Computed values

non-crystalline In–Ga–Zn oxide with [In]:[Ga]:[Zn] = 2:1:1, In atom (neighbours O at 2.05, 2.13, 2.26, 2.28 and 2.40 Å; H at 1.83 Å; nearest metal Ga at 3.05 Å; 1.83 Å from the defect) at an O vacancy holding one H (charge +1; as H on metal; the missing O was bonded to 3 In and 1 Zn; nearest metals In at 1.9 Å, In at 2.2 Å, In at 2.3 Å, Ga at 3.5 Å and Zn at 3.5 Å) / r²SCAN (remark: such values missed their lab check, which had only other elements; a learned potential made the glass; includes a lasting rearrangement of the glass) / C_Q (e²qQ/h) of ¹¹⁵In: -283 MHz / EFG tensor asymmetry: 0.85